Calculated properties

When tetragonal Ag2MgGeTe4 in I-4 is calculated with DFT (r2SCAN), the elastic Debye temperature θD is 169.9 K.
When rhombohedral CGe2Si7 in R3m is calculated with DFT (PBEsol), the elastic Debye temperature θD is 529.2 K.
When orthorhombic WMoRu5Ag in Amm2 is calculated with DFT (PBEsol), the elastic Debye temperature θD is 473.0 K.
We ran DFT (PBEsol) on Ni2GaAl in P4/mmm and found that its elastic Debye temperature θD is 426.8 K.
We ran HISS on rhombohedral YCd2SbO6 in R3 and found that its elastic Debye temperature θD is 477.4 K.
When tetragonal ZnInAlS4 in I-4 is calculated with DFT (PBEsol), the elastic Debye temperature θD is 301.7 K.
We ran DFT (PBEsol) on rhombohedral Mg2CdZn2O5 in R-3m and found that its elastic Debye temperature θD is 540.5 K.
We ran MACE-MPA-0+D3(BJ) (machine-learned potential) on Na2Li2Cl3Br in P4/mmm and found that its elastic Debye temperature θD is 333.5 K.
We ran DFT (PBEsol) on tetragonal CsRbLi2S2 in P4mm and found that its elastic Debye temperature θD is 239.4 K.
We ran DFT (PBEsol) on In2Ga3P3Te3 in Pmm2 and found that its elastic Debye temperature θD is 249.0 K.
When monoclinic La2Al2SeS3 in Pm is calculated with PET-OMat-S (machine-learned potential), the elastic Debye temperature θD is 326.8 K.
We ran hybrid DFT (HSE06) on TlAl3P4 in P3m1 and found that its elastic Debye temperature θD is 397.5 K.
When tetragonal LiZn2InSe4 in I-42m is calculated with DFT (PBEsol), the elastic Debye temperature θD is 231.7 K.
When tetragonal TaZnGaSi in I-4m2 is calculated with DFT (PBEsol), the elastic Debye temperature θD is 401.8 K.
We ran DFT (PBEsol) on hexagonal NaTaO2 in P63/mmc and found that its elastic Debye temperature θD is 526.7 K.
We ran DFT (PBEsol) on tetragonal RuRhAl2 in P4/mmm and found that its elastic Debye temperature θD is 544.8 K.
We ran DFT (PBEsol) on monoclinic CsK3Zn2Se4 in Cm and found that its elastic Debye temperature θD is 164.4 K.
We ran DFT (PBEsol) on HfTaTi2N4 in Pmm2 and found that its elastic Debye temperature θD is 600.6 K.
When rhombohedral SbScO3 in R3m is calculated with CHGNet 0.3.0 (machine-learned potential), the elastic Debye temperature θD is 193.1 K.
When orthorhombic Ba2Sr3Pd in Immm is calculated with DFT (PBEsol), the elastic Debye temperature θD is 140.5 K.
We ran hybrid DFT (HSE06) on InAlBSb3 in P3m1 and found that its elastic Debye temperature θD is 272.8 K.
When PbCdSSe in P3m1 is calculated with DFT (PBEsol), the elastic Debye temperature θD is 175.4 K.
When tetragonal LiYTe2 in I41/amd is calculated with WC, the elastic Debye temperature θD is 241.8 K.
When tetragonal CuPd2Sn in P4/mmm is calculated with PET-OMAD-S (machine-learned potential), the elastic Debye temperature θD is 283.4 K.
When InGaAlN3 in Cmc21 is calculated with PET-MAD-S 1.6 (machine-learned potential), the elastic Debye temperature θD is 576.9 K.
We ran AM05 on rhombohedral RbIBr2 in R-3m and found that its elastic Debye temperature θD is 99.00 K.
When trigonal Mo2Al in P-3m1 is calculated with hybrid DFT (HSE06), the elastic Debye temperature θD is 482.7 K.
We ran DFT (PBEsol) on trigonal BaVAsO6 in P312 and found that its elastic Debye temperature θD is 406.5 K.
We ran DFT (LDA) on In4NPAs2 in P-42m and found that its elastic Debye temperature θD is 260.7 K.
When tetragonal CrNi2Ag in P4/mmm is calculated with DFT (PBEsol), the elastic Debye temperature θD is 423.5 K.
When orthorhombic Ga4AlSb5 in Imm2 is calculated with PET-OMat-S (machine-learned potential), the elastic Debye temperature θD is 257.2 K.
When tetragonal CdVPd2 in P4/mmm is calculated with DFT (PBEsol), the elastic Debye temperature θD is 351.4 K.